{"formula": "Hg2La", "case": "thin film exposing the (11-20) face, about 8 Å thick, with Cd for the outermost Hg", "xc": "PBEsol", "calculated band gap [eV]": 0.00}
{"formula": "AuHf2Ta", "sg": "P4/mmm, No. 123", "case": "Mn_Ta, 1 in 8", "xc": "r2SCAN+rVV10", "D(E) averaged from about 0.4 eV below to about 0.4 eV above EF [states/eV per atom]": 0.876}
{"formula": "NiScTi", "sg": "P-62m, No. 189", "case": "(10-10) face, 3.6 Å film", "xc": "PBEsol+SOC", "D(E) averaged from about 0.2 eV below to about 0.2 eV above EF [states/eV per atom]": 1.299, "largest local magnetic moment (spin contribution) [μB]": 0.635, "largest magnitude of the atomic orbital moment μL [μB]": 0.016}
{"formula": "Al2IrLa", "sg": "R3m, No. 160", "case": "Ni_Al (site 2 of 2), 1 in 16", "xc": "MGGAC", "D(E) averaged from about 0.4 eV below to about 0.4 eV above EF [states/eV per atom]": 0.590}
{"formula": "CdS2SeTeZn3", "sg": "Imm2, No. 44", "xc": "PBEsol", "formation energy from the elements [eV atom⁻¹]": -0.59}
{"formula": "CuBC4N4 (copper(I) tetracyanoborate)", "sg": "P-43m, No. 215", "case": "Nb_Cu, 1 in 4", "xc": "DD-RSH-CAM", "calculated largest gap near EF [eV]": 3.490, "calculated highest occupied to lowest unoccupied eigenvalue gap [eV]": 2.987}
{"formula": "LaSbY", "sg": "P4/nmm, No. 129", "xc": "PBEsol", "bulk elastic modulus [GPa]": 61}
{"formula": "rutile magnesium fluoride", "case": "(110) face, 16.4 Å film", "xc": "HSE06", "ionisation energy [eV]": 10.46}
{"formula": "Ti6Rh7Al16", "sg": "Fm-3m", "case": "Cd substituting for Al (9-fold site), 1 in 16", "xc": "rev-vdW-DF2", "D(E) averaged from about 0.4 eV below to about 0.4 eV above EF [states/eV per atom]": 0.616}
{"formula": "CoFe2Ni", "sg": "Pmmm, No. 47", "xc": "HSE06", "net magnetic moment μ [μB/atom]": 2.13}
{"formula": "MgPd7As2Te2", "sg": "I4/mmm", "case": "S substituting for Te, 1 in 4", "xc": "r2SCAN", "D(E) averaged from about 0.4 eV below to about 0.4 eV above EF [states/eV per atom]": 0.404}
{"formula": "OS2Sc6Zr3", "sg": "C2/m, No. 12", "xc": "r2SCAN", "density [g/cm³]": 4.223, "average distance from each atom to its closest neighbor [Å]": 2.355, "a-axis lattice constant [Å]": 8.405, "lattice constant b [Å]": 9.679, "c lattice constant [Å]": 6.037, "lattice parameter β (conventional cell) [deg]": 93.12}
{"formula": "WMoS3Se", "sg": "Pmc21", "xc": "HSE06+D3", "average volume per atom [A^3/atom]": 18.5}
{"formula": "BNbO4", "sg": "F-43m, No. 216", "case": "(110) face, 8.1 Å film", "xc": "HSE06", "ionisation energy [eV]": 6.75}
{"formula": "Ge3MgO8Zn", "sg": "Cm, No. 8", "case": "neutral H_i, 26-atom cell", "xc": "MGGAC", "calculated largest gap near EF [eV]": 3.598, "calculated highest occupied to lowest unoccupied eigenvalue gap [eV]": 0.000}
{"formula": "AsIn8N7", "sg": "Pm, No. 6", "case": "neutral V_In (site 8 of 8), 32-atom cell, from the pure elements", "xc": "HSE06", "remark": "doubtful: it includes the strain energy of another functional's geometry", "energy of formation [eV]": 1.35}